Computed values

CH3NHCH2 on Rh(111) by RPBE//rev-vdW-DF2 (remark: the same calculation in rev-vdW-DF2 missed its lab check) => formation energy referenced to gas-phase CH4, NH3 and H2 2.16 eV
Mo(CH2CHCH2)(CH2CHCH) adsorbed on Mo(110) by r2SCAN+rVV10//rev-vdW-DF2 (remark: the same calculation in rev-vdW-DF2 missed its lab check; some starts fell apart, so it may be short-lived) => formation energy E_f with respect to solid molybdenum and gaseous CH4 and H2 4.19 eV
intact N2 molecule in the interstitial space of amorphous In–Ga–Zn oxide (In/Ga/Zn = 2/1/2), site-averaged next to voids, Fermi level at Ec, reference state: gaseous N2 by HSE06 (remark: a learned potential made the glass; not checked against measurements; without dispersion) => formation energy at charge 0 1.26 eV
CHCHCHC adsorbed on Si-terminated Mo3Si(110) by optB88-vdW//rev-vdW-DF2 (remark: the same calculation in rev-vdW-DF2 missed its lab check) => formation energy with CH4(g) and H2(g) as reference states 4.36 eV
CH2C(CH)CH2 on Ru(10-15) by r2SCAN+rVV10//rev-vdW-DF2 (remark: the same calculation in rev-vdW-DF2 missed its lab check) => formation energy with CH4(g) and H2(g) as reference states 2.43 eV
F_i in a-In-Ga-Zn-O (In:Ga:Zn = 2:1:1), at a site where it rests at charge -1 as a fluoride ion, with F bonded to In at 2.15 Å, Zn at 2.19 Å, Ga at 2.28 Å, In at 2.61 Å, Fermi level at the conduction band minimum, against ½F2 by HSE06 (remark: a learned potential made the glass; not checked against measurements; one site in one model) => formation energy at charge -1 -3.07 eV
SiFCH3/CoSi(100) with mixed Co/Si termination by RPBE//rev-vdW-DF2 (remark: the same calculation in rev-vdW-DF2 missed its lab check) => formation energy relative to CH4(g), SiH4(g), HF(g) and H2(g) -1.04 eV
acac adsorbed on Ir(211), acac: acetylacetonate by RPBE//rev-vdW-DF2 (remark: the same calculation in rev-vdW-DF2 missed its lab check) => formation energy referenced to gas-phase CH4, H2O and H2 5.29 eV
a Ge vacancy near the interface of SiO2 on Si0.75Ge0.25(001) strained to Si, 7.7 Å into the Si0.75Ge0.25 from interface 1, at a site bonded to 1 Ge + 3 Si, Fermi level at the VBM of Si0.75Ge0.25, against Ge by HSE06 (remark: one site in one model; not converged with the cell's size; not checked against measurements) => formation energy of the defect with charge q = -1 4.19 eV, formation energy of the defect with charge q = -2 4.84 eV
SiHCl/CoSi2(110) with mixed Co/Si termination by optB88-vdW//rev-vdW-DF2 (remark: the same calculation in rev-vdW-DF2 missed its lab check) => formation energy referenced to gas-phase SiH4, HCl and H2 -1.51 eV
SiCl2SiCl3 adsorbed on Si-terminated C49-TiSi2(021) (axes a < c < b) by rev-vdW-DF2 (remark: this method missed its lab check) => formation energy referenced to gas-phase HCl, SiH4 and H2 -4.94 eV
SiFCH3 adsorbed on Si-terminated TaSi2(10-12) by RPBE//rev-vdW-DF2 (remark: the same calculation in rev-vdW-DF2 missed its lab check) => formation energy relative to CH4(g), SiH4(g), HF(g) and H2(g) -0.78 eV
CH3N(CH)CH2CN(CH)CH3 on Co(0001) by rev-vdW-DF2 (remark: this method missed its lab check) => formation energy referenced to gas-phase CH4, NH3 and H2 6.68 eV
interstitial-type O defect near the boundary of non-crystalline Al2O3 on non-crystalline InGaZnO4, 0.5 Å inside a-InGaZnO4 from interface 1, coordinated by 1 O (q = +2) or by 2 Ga and 1 Zn (q = -2), EF = EV of a-InGaZnO4, O2 molecule reference by r2SCAN (remark: one site in one model; includes a wider rearrangement of the stack; the defect moves or rebonds away from this site; not checked against measurements) => formation energy of the defect with charge q = -1 1.93 eV
MoP (space group P-6m2), neutral point defect V_Mo, rich conditions defined by equilibrium with the elemental solids or by vacancy formation energies falling to zero, other intermetallic or compound phases disregarded by PBEsol on r2SCAN geometries (remark: not checked against measurements) => formation energy under Mo-rich conditions 2.41 eV, formation energy under P-rich conditions 0.88 eV
one added water molecule (whole or as two hydroxyls) in amorphous In-Zn oxide (In:Zn = 1:3), at a site beside a void where it rests at charge 0 as two hydroxyls, with O bonded to Zn at 2.01 Å, Zn at 2.04 Å, Zn at 2.06 Å, and O bonded to Zn at 2.04 Å, Zn at 2.08 Å, Zn at 2.09 Å, Fermi level at the conduction band minimum, against water vapour by HISS (remark: a learned potential made the glass; not checked against measurements, and a related check on crystals missed; without dispersion; one site in one model) => formation energy at charge 0 -1.53 eV